Calculated properties

At the rev-vdW-DF2 level, hexafluoroacetylacetone (enol) adsorbed on bare Ta(110) (coverage 0.81 per nm², intact) shows a shortest bond from adsorbate O to surface Ta of 2.11 Å.